Computed values

Formula, Symmetry, System, Method, Remark, Result
CdPtTaLi, F-43m, -, DFT (r2SCAN), -, V/N 15.9 Å^3/atom
V4C2SSe, P-6m2, -, PBEsol+DMFT, -, maximum PM-phase persistent d-shell moment 0.251 μ_B; largest instantaneous d-shell magnetic moment 1.814 μ_B; mass enhancement m*/m 1.310
WTa₅, Cmmm, -, r2SCAN+SOC, -, V/N 17.6 Å^3/atom
HfTi2Ru, P4/mmm, -, DFT-PBEsol, -, "elastic stiffness c13 98.27 GPa; elastic stiffness c33 214.0 GPa; elastic stiffness c44 74.48 GPa; ħω_p (directional average) 4.598 eV; bare in-plane plasma frequency ωp,ab 4.922 eV; free-carrier plasma energy in the c direction 3.872 eV"
α-diplatinum silicide, -, +2% uniaxial strain along [001], DFT-PBEsol, -, "bulk resistivity × MFP, basal plane 16.83 10⁻¹⁶ Ω m²; ρ0 × λ (∥ c) 6.453 10⁻¹⁶ Ω m²; ΔE vs. the undeformed cell 3.437 meV atom⁻¹; uniaxial normal stress (compression negative) 3.591 GPa"
L12 TaRh3, Pm-3m, -3.6% uniaxial strain along [110], PBEsol+SOC, -, lowest zone-center optical phonon frequency (negative if imaginary) 127.5 cm-1
IrLaSiO, P4/nmm, -, MACE-MPA-0 (machine-learned potential), -, incompressibility 150 GPa
Al2NP, Pmn21, -1% biaxial strain in the (001) plane, DFT-PBEsol, -, V/N 14.4 Å^3/atom
Co₂TaSb₂, P-3m1, -, hybrid DFT (HSE06), -, lowest zone-center optical phonon frequency (negative if imaginary) 102.1 cm-1
GaO (gallium(II) oxide), Immm, +3% biaxial strain in the (001) plane, hybrid DFT (HSE06), -, computed lowest direct band-gap energy E_dir 2.673 eV
Ag2HgGeS2Te2, C2, -, MACE-MPA-0 (machine-learned potential), -, lowest zone-center optical phonon frequency (negative if imaginary) 23.48 cm-1
TiWSiGe₃, Cm, -, DFT-PBEsol, -, V/N 14.8 Å^3/atom
Ge₃Se₄O₂, P1, -, DFT-PBEsol, -, hole eff. mass (directional harmonic avg.) 1.043 m_0; Voigt–Reuss–Hill shear modulus 18.05 GPa; polycrystalline Young's modulus (Hill) 44.63 GPa; largest normal-mode wavenumber at the simulation cell's Brillouin-zone center 751.8 cm-1; energy relative to the composition-weighted average of GeO₂ and GeSe₂ in their P3121 forms 62.41 meV atom⁻¹; Poisson's ratio (Hill) 0.236
In4As2NP, Cm, +3% uniaxial strain along [001], hybrid DFT (HSE06), -, V/N 24.3 Å^3/atom
FeTi₅, P4/mmm, -, HSE12s, without LO-TO splitting, highest phonon wavenumber at q = 0 (without LO–TO splitting) 339 cm-1
GaCu₂BS₄, I-4, +4.5% uniaxial strain along [100], r2SCAN+SOC, -, V/N 16.5 Å^3/atom
MoLa₆S₁₂, R-3, -, hybrid DFT (HSE06), -, computed lowest direct band-gap energy E_dir 1.152 eV
Li₂KF₃, Immm, -, hybrid DFT (HSE06), -, computed lowest direct band-gap energy E_dir 9.371 eV
NbCoSi, F-43m, +3% uniaxial strain along [111], DFT-PBEsol, doubtful, "average electronic part of the relative permittivity 22.84; average κL at 300 K 33.80 W/(m·K); phonon thermal conductivity perpendicular to the c-axis at 300 K 34.42 W/(m·K); κL along the c axis at 300 K 32.55 W/(m·K); κl,avg (300 K, no isotope scattering) 33.96 W/(m·K); direction-averaged n(0) 4.779"
TiBi₂ZnO₆, R3, -, r2SCAN+D3(BJ)-ATM, -, V/N 12.6 Å^3/atom
GaScLi₂Te₄, I-4, -, DD-PBE0, -, computed band gap Eg 2.41 eV
InPdZr₂, P4/mmm, -, hybrid DFT (HSE06), -, computed band gap Eg 0.00 eV
LaYSbN2, I4mm, -, DFT (r2SCAN), -, ρ0 × λ (∥ c) 40.04 10⁻¹⁶ Ω m²
GeSi3, P-6m2, -, SOGGA11-X, -, computed band gap Eg 2.64 eV